Computed values

With r2SCAN ΔSCF on HSE06 geometries, we obtain for an O atom (bonded to 2 Si at 1.61 to 1.62 Å with an angle of 124°; 5.2 Å from the defect's centre; 2.7 Å into the amorphous SiO2 from the interface) at an O vacancy (charge 0; 0.5 Å into the amorphous Al2O3 from the interface) in a stack of a-Al2O3-coated a-SiO2 (remark: atoms' shifts narrowly missed their lab check; one small model of the interface) a change in the same atom's O 1s binding energy on introducing the defect of -0.05 eV.